We ran PBEsol+U on the (100) surface of NbCoO4 [C2/m, No. 12] (5.8-Å-thick slab) and found that its CBM depth below vacuum is 6.42 eV.
We ran HSE06@PBE on a 2D sheet of NbS2Cl2 [C2/m, No. 12] (1L) and found that its CBM depth below vacuum is 3.44 eV.
When the (100) surface of BAlN2 [Pmn21] (7.1 Å film) is calculated with GGA-PBEsol, the CBM depth below vacuum is 2.39 eV.
When the (0001) surface of α-quartz SiO2 [P3221] (9.1 Å film) is calculated with LDA, the CBM depth below vacuum is 4.87 eV. As measured, SiO2 (amorphous) has an electron affinity of 0.9 eV (298 K).
We ran HSE06@PBE on a 2D sheet of SnPb3O4 [Pmm2, No. 25] (2-layer stack) (remark: doubtful) and found that its CBM depth below vacuum is 3.09 eV.
When the (010) surface of HgP4 [P21/c, No. 14] (10.4-Å-thick slab) is calculated with r²SCAN, the CBM depth below vacuum is 4.43 eV.
We ran LDA on the (001) surface of rock salt quicklime [Fm-3m, No. 225] (4.8-Å-thick slab) and found that its CBM depth below vacuum is 1.37 eV. Experiment gives CaO (Fm-3m) an electron affinity of 0.8 eV (approximate).
We ran GGA-PBE on the (110) surface of AlTaO4 [C2/m] (3.6 Å film) and found that its CBM depth below vacuum is 3.13 eV.
When a 2D sheet of antimony triselenide (Sb2Se3) [Pnma, No. 62] (4-layer stack) is calculated with HSE, the CBM depth below vacuum is 4.12 eV. Experiment gives Sb2Se3 (Pnma) an electron affinity of 4.15 eV.
We ran HSE06@PBE on the (10-10) surface of Ca2NH [P-3m1] (15.0 Å film) and found that its CBM depth below vacuum is 1.30 eV.
We ran GGA-PBE on a 2D sheet of Bi3SbTe6 and found that its CBM depth below vacuum is 4.44 eV.
When a 2D sheet of 10H-lead(II) iodide (2-layer stack) is calculated with HSE06@PBE, the CBM depth below vacuum is 3.65 eV.
We ran HSE06@PBE on the (100) surface of CaBa2B2O6 [C2/m, No. 12] (12.6-Å-thick slab) and found that its CBM depth below vacuum is 0.83 eV.
When a sheet of HfPtS2Se2 [Pm] (1 layer) is calculated with rev-vdW-DF2 (remark: doubtful), the CBM depth below vacuum is 5.36 eV.
When the (110) surface of TaAgS3 [Cmcm, No. 63] (13.0-Å-thick slab) is calculated with WC, the CBM depth below vacuum is 5.32 eV.
When the (11-20) surface of delafossite LaCuO2 [R-3m] (7.7 Å film) is calculated with HSE, the CBM depth below vacuum is 1.30 eV.
We ran optB88-vdW on a 2D sheet of 2H-tungsten telluride (2-layer stack) and found that its CBM depth below vacuum is 3.79 eV.
We ran r²SCAN on the (11-20) surface of SnSiGe2 [R3m, No. 160] (film thickness: 4.1 Å, termination: H) and found that its CBM depth below vacuum is 2.94 eV.
When the (100) surface of chalcostibite copper antimony disulfide (6.0-Å-thick slab) is calculated with HSE (remark: doubtful: the step to a band edge, which was taken from another method's bands, may not hold here), the CBM depth below vacuum is 4.77 eV. In the lab, CuSbS2 (Pnma) shows an electron affinity of 3.43 eV (XPS).
We ran GGA-PBEsol on the (11-20) surface of Pb3SSeTe [P3m1, No. 156] (8.6-Å-thick slab) and found that its CBM depth below vacuum is 3.64 eV.
When a film, in (110) orientation, of magnesia (MgO) (thickness ≈ 8 Å, Cd substituted for the outermost Mg) is calculated with r²SCAN, the CBM depth below vacuum is 4.06 eV.
When a (010) film of LaBO3 (about 8 Å thick) is calculated with r²SCAN, the CBM depth below vacuum is 2.53 eV.
When a 2D sheet of BiSbBr6 [R3, No. 146] (2-layer stack) is calculated with PBE+D3(BJ), the CBM depth below vacuum is 4.22 eV.
When the (0001) surface of A-gadolinia (5.8-Å-thick slab) is calculated with GGA-PBEsol, the CBM depth below vacuum is 2.92 eV. In the lab, Gd2O3 (Ia-3) shows an electron affinity of 2.5 eV.
When the (10-10) surface of hexagonal zinc sulphide (16.4-Å-thick slab) is calculated with HSE06@PBE, the CBM depth below vacuum is 3.33 eV. Measurements on ZnS (cubic, F-43m) find an electron affinity of 3.9 eV (298 K).
We ran GGA-PBE on the (010) surface of Nb2AsP [Imm2] (3.4 Å film) and found that its CBM depth below vacuum is 4.73 eV.
When the (11-20) surface of ZnMgSe2 [R3m, No. 160] (4.0-Å-thick slab) is calculated with HSE06@PBE, the CBM depth below vacuum is 2.99 eV.
When a 2D sheet of GeSb2Se2Te2 [R3m, No. 160] (2-layer stack) is calculated with vdW-DF-C09 (remark: doubtful), the CBM depth below vacuum is 4.81 eV.
We ran HSE06@PBE on the (010) surface of alpha-SnS [Pnma] (6.0 Å film) and found that its CBM depth below vacuum is 4.16 eV. As measured, SnS (Pnma) has an electron affinity of 3.65 eV (single crystal, 300 K, XPS and IPES).
When the (010) surface of In3PAsSb [Imm2, No. 44] (8.7-Å-thick slab) is calculated with r²SCAN, the CBM depth below vacuum is 3.91 eV.
We ran GGA-PBEsol on the (100) surface of GeSi2 [Imm2, No. 44] (film thickness: 7.8 Å, termination: H) and found that its CBM depth below vacuum is 3.52 eV.
We ran GGA-PBEsol on the (11-20) surface of LaYO3 [P3m1] (5.7 Å film) and found that its CBM depth below vacuum is 1.36 eV.